| Crystal | Case | Functional | Remark | log10 of the reactive uptake coefficient at 300 °C, excluding site blocking by the layer |
|---|---|---|---|---|
| adsorbed Rh(acac)(CO)2 → adsorbed Rh(acac)(CO) + adsorbed CO on Rh(111) pre-covered by CH3 at 6.4 nm⁻² | 1.57 nm² cell, acac: acetylacetonate | harmonic transition-state theory on optB88-vdW//rev-vdW-DF2 | the same calculation in rev-vdW-DF2 missed its lab check on clean surfaces' barriers; any barrier to entering the layer is left out; may be too fast, as any rise to the separated fragments isn't counted | 0.0 |
| reaction Ir(Me-amd)(CO)2* → Ir(CO)2* + Me-amd* on Ir(111) precovered with 1.9 Me-amd per nm² | 1.61 nm² cell, Me-amd: N,N'-dimethylacetamidinate | harmonic transition-state theory on RPBE//rev-vdW-DF2 | DFT didn't follow the whole path; may be too fast, as any rise to the separated fragments isn't counted | -13.0 |
| the reaction HCOOH* → HCOO* + H* on Mo(321) precovered with 3.6 N(CH3)2 per nm² | 1.11 nm² cell | harmonic transition-state theory on optB88-vdW//rev-vdW-DF2 | the same calculation in rev-vdW-DF2 missed its lab check on clean surfaces' barriers; any barrier to entering the layer is left out | 0.0 |
| the reaction Ru(CH2CHCHCH2)(PhEt)* → Ru(PhEt)* + CH2CHCHCH2* on Ru(10-15) precovered with 1.2 PhEt per nm² | 1.69 nm² cell, PhEt: ethylbenzene | harmonic transition-state theory on RPBE//rev-vdW-DF2 | the barrier may be too high, as the path starts above the reactants' lowest state; the saddle has no imaginary mode on a rigid slab; may be too fast, as any rise to the separated fragments isn't counted | 0.0 |